Calculated properties

formula	case	functional	remark	result
a-In–Ga–Zn–O with cation ratio In:Ga:Zn = 4:1:1	Ga atom (bonded to 4 O; 3.74 Å from the defect) at an O vacancy (charge 0; the missing O was bonded to 4 In; nearest metals In at 1.6 Å, In at 2.0 Å, In at 2.2 Å, In at 2.6 Å and Ga at 3.7 Å)	r2SCAN meta-GGA	such values missed their lab check; a learned potential made the glass; it may ionize in a larger cell	⁷¹Ga quadrupole coupling C_Q (eQV_zz/h) 13.5 MHz; asymmetry parameter η of the electric field gradient tensor 0.26
Ga₂O₃ in the amorphous phase	Ga atom (bonded to 4 O; 3.60 Å from the defect) at an O vacancy (charge 0; the missing O was bonded to 3 Ga; nearest metals Ga at 1.5 Å, Ga at 1.6 Å, Ga at 2.5 Å, Ga at 3.3 Å and Ga at 3.3 Å)	HSE06 on r²SCAN geometries	such values missed their lab check; a learned potential made the glass	⁷¹Ga quadrupole coupling C_Q (eQV_zz/h) -22.8 MHz
reduced-density amorphous InGaZnO₄ (ρ = 5.24 g cm⁻³)	Ga atom (bonded to 4 O; 2.99 Å from the defect) at interstitial H (charge -1; as a hydroxyl; nearest metals Ga at 2.3 Å, Zn at 2.6 Å, Ga at 2.7 Å, Ga at 3.0 Å and In at 3.6 Å)	HSE06 on r²SCAN geometries	such values missed their lab check; a learned potential made the glass; metals trap two of the electrons, and in HSE06 such forms are almost never as stable as charge +1	⁷¹Ga quadrupole coupling C_Q (eQV_zz/h) 13.9 MHz
a-In–Ga–Zn–O with cation ratio In:Ga:Zn = 4:2:3	Ga atom (bonded to 4 O at 1.80 to 1.89 Å) (the lower in coupling of 2 such), defect-free, quenched sample 2	r2SCAN meta-GGA	such values missed their lab check; a learned potential made the glass	⁷¹Ga quadrupole coupling C_Q (eQV_zz/h) 15.5 MHz; asymmetry parameter η of the electric field gradient tensor 0.47
a-In–Ga–Zn–O with cation ratio In:Ga:Zn = 1:3:2	Ga atom (bonded to 4 O; 3.70 Å from the defect) at an O vacancy holding one H (charge +1; as H on metal; the missing O was bonded to 2 In, 1 Ga and 1 Zn; nearest metals Ga at 1.7 Å, In at 2.1 Å, In at 2.6 Å, Zn at 2.6 Å and Ga at 3.7 Å)	LAK on r²SCAN geometries	such values missed their lab check; a learned potential made the glass	⁷¹Ga quadrupole coupling C_Q (eQV_zz/h) -18.9 MHz
amorphous ternary oxide containing indium and gallium in a mole ratio of 1 to 5	Ga atom (bonded to 5 O; 3.03 Å from the defect) at interstitial H (charge -1; as H on metal; nearest metals Ga at 1.6 Å, In at 2.5 Å, Ga at 3.0 Å, Ga at 3.2 Å and Ga at 3.5 Å)	HSE06 on r²SCAN geometries	such values missed their lab check; a learned potential made the glass; usually not the lowest form at this charge	⁷¹Ga quadrupole coupling C_Q (eQV_zz/h) 22.9 MHz
a-In–Ga–Zn–O with cation ratio In:Ga:Zn = 1:1:2	Ga atom (bonded to 4 O at 1.83 to 1.89 Å), defect-free, quenched sample 2	r2SCAN meta-GGA	such values missed their lab check; a learned potential made the glass	⁷¹Ga quadrupole coupling C_Q (eQV_zz/h) 10.2 MHz; asymmetry parameter η of the electric field gradient tensor 0.54
amorphous ternary oxide containing indium and gallium in a mole ratio of 2 to 1	Ga atom (bonded to 4 O; 3.94 Å from the defect) at an O vacancy holding two H (charge 0; as two H on metals; the missing O was bonded to 3 In and 1 Ga; nearest metals Ga at 1.9 Å, In at 2.2 Å, In at 2.3 Å, In at 2.5 Å and In at 3.4 Å)	LAK on r²SCAN geometries	such values missed their lab check; a learned potential made the glass	⁷¹Ga quadrupole coupling C_Q (eQV_zz/h) 15.2 MHz
amorphous In-Ga-Zn oxide (In:Ga:Zn = 3:2:1)	Ga atom (bonded to 4 O; 3.05 Å from the defect) at an O vacancy holding two H (charge 0; as two H on metals; the missing O was bonded to 2 In, 1 Ga and 1 Zn; nearest metals Zn at 1.9 Å, Ga at 2.1 Å, In at 2.5 Å, In at 3.1 Å and In at 3.6 Å)	r2SCAN meta-GGA	such values missed their lab check; a learned potential made the glass; the sign means little, as η is near 1	⁷¹Ga quadrupole coupling C_Q (eQV_zz/h) -16.6 MHz; asymmetry parameter η of the electric field gradient tensor 0.92
a-In–Ga–Zn–O with cation ratio In:Ga:Zn = 2:2:1	Ga atom (bonded to 4 O at 1.81 to 1.90 Å), defect-free, quenched sample 2	HSE06 on r²SCAN geometries	such values missed their lab check; a learned potential made the glass	⁷¹Ga quadrupole coupling C_Q (eQV_zz/h) 21.9 MHz
a-In–Ga–Zn–O with cation ratio In:Ga:Zn = 1:4:1	Ga atom (bonded to 4 O; 3.04 Å from the defect) at an O vacancy holding two H (charge +2; as one H on metal and a hydroxyl; the missing O was bonded to 3 Ga; nearest metals Ga at 1.8 Å, Ga at 2.4 Å, Ga at 2.8 Å, Ga at 2.9 Å and Ga at 3.1 Å)	LAK on r²SCAN geometries	such values missed their lab check; a learned potential made the glass; the sign means little, as η is near 1	⁷¹Ga quadrupole coupling C_Q (eQV_zz/h) -23.1 MHz
a-In–Ga–Zn–O with cation ratio In:Ga:Zn = 1:2:1	Ga atom (bonded to 4 O; 2.53 Å from the defect) at interstitial H (charge -1; as a hydroxyl; nearest metals Ga at 2.5 Å, Ga at 2.6 Å, Ga at 2.6 Å, In at 2.7 Å and Ga at 3.4 Å)	HSE06 on r²SCAN geometries	such values missed their lab check; a learned potential made the glass; metals trap two of the electrons, and in HSE06 such forms are almost never as stable as charge +1; includes a lasting rearrangement of the glass	⁷¹Ga quadrupole coupling C_Q (eQV_zz/h) -16.8 MHz
a-In–Ga–Zn–O with cation ratio In:Ga:Zn = 2:1:1	Ga atom (bonded to 4 O; 3.90 Å from the defect) at interstitial H (charge +1; as a hydroxyl; nearest metals Ga at 2.5 Å, In at 2.7 Å, In at 3.0 Å, In at 3.3 Å and Zn at 3.5 Å)	r2SCAN meta-GGA	such values missed their lab check; a learned potential made the glass; the sign means little, as η is near 1	⁷¹Ga quadrupole coupling C_Q (eQV_zz/h) -13.1 MHz; asymmetry parameter η of the electric field gradient tensor 0.99
amorphous ternary oxide containing indium and gallium in a mole ratio of 3 to 1	Ga atom (bonded to 4 O; 3.32 Å from the defect) at an O vacancy holding two H (charge +2; as one H on metal and a hydroxyl; the missing O was bonded to 1 In and 2 Ga; nearest metals Ga at 1.7 Å, Ga at 2.2 Å, In at 2.4 Å, In at 3.2 Å and Ga at 3.4 Å)	HSE06 on r²SCAN geometries	such values missed their lab check; a learned potential made the glass; includes a lasting rearrangement of the glass	⁷¹Ga quadrupole coupling C_Q (eQV_zz/h) 16.0 MHz
a-In–Ga–Zn–O with cation ratio In:Ga:Zn = 1:3:6	Ga atom (bonded to 4 O at 1.81 to 1.91 Å), defect-free, quenched sample 4	LAK on r²SCAN geometries	such values missed their lab check; a learned potential made the glass	⁷¹Ga quadrupole coupling C_Q (eQV_zz/h) 19.8 MHz